[MS-PBEl] AuNiSn in #189, (11-20) biaxial strain, ε = +1.6%: N(E) within ~0.2 eV of EF = 0.557 states/eV per atom
[HSE12s] Fe5WSi4 in #123: N(E) within ~0.2 eV of EF = 0.174 states/eV per atom
[DFT (PBEsol)] Ti2MoN3 in #71, 3 GPa: N(E) within ~0.2 eV of EF = 0.444 states/eV per atom
[DFT (PBEsol)] hafnium mononitride in #194, initial space group P63/mmc: N(E) within ~0.2 eV of EF = 0.256 states/eV per atom, polycrystalline shear modulus in the Voigt-Reuss-Hill approximation = 173.7 GPa, VRH Young's modulus = 433.0 GPa, C11 = 552.9 GPa, C12 = 155.0 GPa, C13 = 140.9 GPa [experiment: HfN (Fm-3m): shear modulus = 141 GPa (isotropic average); HfN (rock salt, Fm-3m): Young's modulus = 498 GPa (orientation average from single-crystal elastic constants)]
[vdW-DF3-opt2] tin(IV) selenide in #166: N(E) within ~0.2 eV of EF = 0.215 states/eV per atom, Fermi-surface average of vF = 2.444 10⁵ m/s
[WC] Pb2MgZnSe4 in #47: N(E) within ~0.2 eV of EF = 0.164 states/eV per atom
[DFT (PBEsol)] Y2TaNbPb2 in P-4m2: N(E) within ~0.2 eV of EF = 0.982 states/eV per atom, C11 = 105.9 GPa, C12 = 118.2 GPa, C13 = 64.24 GPa, C33 = 174.9 GPa, C44 = 44.56 GPa
[DFT (LDA)] ZnPd2In in #194 (remark: doubtful): N(E) within ~0.2 eV of EF = 0.364 states/eV per atom
[MGGAC] ZrPtSe3Te in #8, 0.5 GPa: N(E) within ~0.2 eV of EF = 0.115 states/eV per atom
[mBEEF] PdPt5 in #12, in the unit cell of CoPt5: N(E) within ~0.2 eV of EF = 1.599 states/eV per atom
[DFT (PBEsol)] Ag2CuGa2 in C2/m: N(E) within ~0.2 eV of EF = 0.295 states/eV per atom
[DFT (LDA)] Ti6MoCu in #47: N(E) within ~0.2 eV of EF = 1.310 states/eV per atom
[DFT (r2SCAN)] vanadium digermanide in #139: N(E) within ~0.2 eV of EF = 0.407 states/eV per atom, Fermi-surface average of vF = 5.192 10⁵ m/s, polycrystalline shear modulus in the Voigt-Reuss-Hill approximation = 115.0 GPa, VRH Young's modulus = 273.2 GPa, relative energy vs. the Fddd polymorph = 7.640 meV per atom, ν_VRH = 0.187
[DFT (PBEsol)] NpCo2Ge2 in #139: N(E) within ~0.2 eV of EF = 1.909 states/eV per atom, spin polarisation near the Fermi level = 71.40 %, maximum spin magnetic moment on a single atom = 3.374 Bohr magnetons
[optB88-vdW] ZrTa2C3 in #139, under uniaxial strain of +1.2% in the [100] direction: N(E) within ~0.2 eV of EF = 0.305 states/eV per atom
[hybrid DFT (HSE06)] Sr2Mn4PbSi3 in #38: N(E) within ~0.2 eV of EF = 0.315 states/eV per atom, spin polarisation near the Fermi level = 10.61 %, maximum spin magnetic moment on a single atom = 3.811 Bohr magnetons
[hybrid DFT (HSE06)] GeSi2 in #180: N(E) within ~0.2 eV of EF = 0.326 states/eV per atom
[BEEF-vdW] ScTaZr6 in #187: N(E) within ~0.2 eV of EF = 1.038 states/eV per atom
[DFT (r2SCAN)] RbHg4P3 in R-3m: N(E) within ~0.2 eV of EF = 0.120 states/eV per atom
[hybrid DFT (HSE06)] Pd4Cu3Sn2 in C2/m, -1% biaxial strain in the (100) plane: N(E) within ~0.2 eV of EF = 0.213 states/eV per atom, energy difference ΔE with respect to the unstrained lattice = 2.453 meV per atom, mean biaxial stress (tension positive) = -2.620 GPa
[DFT (LDA)] FeCoMnNi in #10, in the unit cell of FeCoPtNi: N(E) within ~0.2 eV of EF = 1.819 states/eV per atom, Fermi-surface average of vF = 1.964 10⁵ m/s, spin polarisation near the Fermi level = 11.08 %, maximum spin magnetic moment on a single atom = 2.372 Bohr magnetons
[rMS-RPBEl] FeMnPt4Ni4 in P4mm (remark: not the ground state): N(E) within ~0.2 eV of EF = 0.833 states/eV per atom, spin polarisation near the Fermi level = -47.16 %, maximum spin magnetic moment on a single atom = 3.894 Bohr magnetons
[TM] CdMoIr2 in #123: N(E) within ~0.2 eV of EF = 0.544 states/eV per atom, Fermi-surface average of vF = 6.076 10⁵ m/s
[rev-vdW-DF2] ZrTaGa4 in #191: N(E) within ~0.2 eV of EF = 0.805 states/eV per atom
[vdW-DF] IrTi7 in #139: N(E) within ~0.2 eV of EF = 1.728 states/eV per atom
[hybrid DFT (HSE06)] Mg2Pd6B in #225, under uniaxial strain of +3% in the [110] direction: N(E) within ~0.2 eV of EF = 0.176 states/eV per atom
[N12] TaTi2Cr4Mo in #47: N(E) within ~0.2 eV of EF = 1.143 states/eV per atom
[hybrid DFT (HSE06)] Pt3TeSe3S2 in #8, (010) biaxial strain, ε = -1.5%: N(E) within ~0.2 eV of EF = 0.088 states/eV per atom
[DFT (LDA)] HfZr2S3Te3 in #8, (001) biaxial strain, ε = +1.2%: N(E) within ~0.2 eV of EF = 0.177 states/eV per atom
[HISS] NiNb2S4Se2 in #12, sheared by +1.2% between the [001] and [010] axes: N(E) within ~0.2 eV of EF = 0.111 states/eV per atom
[hybrid DFT (HSE06)] Ti4CrMoPt2 in #123 (remark: doubtful: a missing or small moment may come from starting with too little spin, or none): N(E) within ~0.2 eV of EF = 0.451 states/eV per atom
[DFT (PBEsol)] Cu2Cd3Sn in #65: N(E) within ~0.2 eV of EF = 0.338 states/eV per atom